First-principles data

A V_Al center in rhombohedral LaAlO3 (total magnetic moment 0 μB for q = -1 and 1 μB for q = -2) was studied in r2SCAN (remark: one charge is never the lowest (negative U); the spin is unsure; this method missed its lab check), where its transition level ε(−/2−) measured from the VBM equals 0.10 eV and its transition level ε(−/2−) measured down from the CBM equals 4.29 eV.